First-principles data

| Crystal | System | Theory | Remark | Result |
|---|---|---|---|---|
| reaction cyclo[C(CH2CH3)(O)CHCHCHCHCH]* → PhEt* + O* on Ru(0001) | PhEt: ethylbenzene | harmonic transition-state theory on RPBE//rev-vdW-DF2 | - | 200 °C forward rate constant, log10(k/s⁻¹) 8.4; 300 °C forward rate constant, log10(k/s⁻¹) 9.2; 400 °C forward rate constant, log10(k/s⁻¹) 9.8; log10 of the reverse rate constant in s⁻¹ at 300 °C, per site at unit coverages -2.4 |
| polar Pca2₁ phase of ZrO2 with 6.25 cat.% In and compensating vacancies on 1.56% of O sites | zero stress, single Zr30In2O63 SQS cell, homogeneous polarization switching with polar and spacer layers interchanged | GGA-PBEsol | not checked against measurements | energy barrier for polarization reversal 35.7 meV per formula unit; reaction energy of polarization switching, E_final − E_initial, without dopant rearrangement 10.6 meV per formula unit; half of the polarisation reversal 2P_s along the c-axis 50.2 μC cm⁻² |
| V_O near the a-HfO2/a-Al2O3 interface | at a depth of 0.5 Å in amorphous HfO2 from interface 2, with 1 Al and 3 Hf nearest neighbors | r²SCAN | one site in one model; shallow levels aren't counted; a lower structure may be missing | energetically favored charge state with the Fermi level at the top of the valence band of amorphous HfO2 2 e; equilibrium charge state at E_F = E_C in a-HfO2 -2 e |
| polar orthorhombic (Pca21) ZrO2 with Y on 3.12% of the cation sites and Nb on 3.12% of the cation sites | unstressed, one Zr30YNbO64 SQS, uniform polarization inversion, polar → tetragonal → reversed polar | GGA-PBEsol | the same calculation in r2SCAN+rVV10 missed its lab check; real films switch at far lower fields | intrinsic E_c from the steepest slope of the path (forward) 9.9 MV/cm; backward intrinsic coercive field (maximum-slope estimate from the switching path) 10.0 MV/cm |
| GaAs (F-43m) with C on 6.25% of the As sites (1.4×10²¹ cm⁻³) | periodic array of neutral dopants, at the undoped r2SCAN lattice, no spin-orbit coupling | HSE06 on r2SCAN geometries | this method missed its lab check | theoretical host band gap change from the same number of free holes alone (jellium countercharge, no dopant atoms) -0.024 eV; absorption-edge blueshift for the pristine host with as many holes and a uniform compensating background 0.633 eV; hole optical mass in the jellium-doped pure host at equal carrier density 0.429 mₑ; bare plasma frequency ω_p of the pristine host at equal hole density in a uniform neutralising background 2.10 eV |
| tetragonal (P42/nmc) phase of Hf0.5Zr0.5O2 doped with Ca on 3.12% of cation sites, with 1.56% of the O sites vacant for charge compensation | in-plane cell vectors of the polar phase's (111) plane scaled by 0% biaxial strain, own orientation of lowest energy, one special quasi-random Zr16Hf15CaO63 cell | HSE06 on r2SCAN+rVV10 geometries | not checked against measurements | theoretical electronic band gap (counting any defect levels) 5.64 eV |
| low quartz (silica) | iron at the silicon position (Fe_Si), charge -2, spin 2, about C2 symmetry, nucleus: O with 1 Si at 1.56 Å and 1 Fe at 1.95 Å, 1.95 Å from the atom with the most spin, mean of 2 alike | r2SCAN on HSE06 geometries | - | ¹⁷O nuclear quadrupole coupling e²Qq/h -2.38 MHz; site spin magnetisation (Voronoi-cell integration) 0.073 electrons |
| amorphous InZnO_x (In/Zn = 1/1) | H atom (of a hydroxyl; nearest O at 0.972 and 2.95 Å; its O has Zn at 2.17 Å (which has 5 O), In at 2.28 Å (6 O), In at 2.30 Å (6 O)) at interstitial H (charge -1; as a hydroxyl; nearest metals In at 2.3 Å, In at 2.7 Å, Zn at 2.8 Å, In at 2.8 Å and Zn at 3.0 Å) | LAK on r2SCAN geometries | such values missed their lab check, which had only other elements; a learned potential made the glass; it may ionize in a larger cell; metals trap two of the electrons, and in HSE06 such forms are almost never as stable as charge +1; includes a lasting rearrangement of the glass | ²H quadrupolar coupling constant (C_Q) 0.291 MHz; quadrupolar asymmetry parameter η_Q 0.03 |
| Si(111), with one H on each top Si atom | etch step (*Si)3Si(NH2) + HF(g) → (*Si)2SiF(NH2) + *SiH (HF breaking the Si-Si back bond), 1.15 nm² cell | r2SCAN+rVV10 | this method missed its lab check on barriers | E_a (from the adsorbed state) 1.94 eV; energy of the transition state with respect to the infinitely separated reactants 1.40 eV; reverse activation energy 1.82 eV |
| gaseous SnH2(NMe2)2 | name: bis(dimethylamido)dihydridotin | ωB97M-V without VV10//ωB97X-D3(BJ) | - | μ 0.40 D |
| bare TiN(100) surface | reaction Mo(cht)(CO)3 → Mo(cht)(CO)2* + CO* (Mo(cht)(CO)3 = tricarbonyl(cycloheptatriene)molybdenum) at a full inhibitor layer of acetic acid (bound by AcOH → C2H3O2* + ½ H2; 5.6 per nm²), less one molecule per cell,, surface cell area 1.78 nm² | r2SCAN+rVV10 | not checked against measurements; a higher saddle may lie on the way; from a constrained structure, not a true saddle | energy of the transition state with respect to the separated reactants -0.21 eV; activation barrier relative to the adsorbed state 0.95 eV; ΔE_TS = E_TS(with inhibitor) − E_TS(without inhibitor), best site on each surface 0.85 eV |
| gaseous AsOCl2 | name: dichlorooxoarsenic | ωB97M-V//ωB97X-D3(BJ) | not checked against measurements | ionization energy (adiabatic) 9.62 eV; VEA 3.63 eV; EA_adiab 4.25 eV; VDE of the anion 4.62 eV |